Simulation summary

| compound | symmetry | method | result |
|---|---|---|---|
| La3NbO7 | Cmcm | B3LYP | calculated lowest direct band-gap energy E_dir 4.921 eV |
| BiCs2Rb | Fm-3m | HSE06 | calculated E_gap 0.45 eV |
| SnCuNb2 | P4/mmm | LDA | density of states within about 0.2 eV of the Fermi energy 0.411 states/eV per atom |
| ZnAu2Y3 | P4/mmm | PET-MAD-S 1.6 (machine-learned potential) | formation energy from the elements -0.75 eV per atom |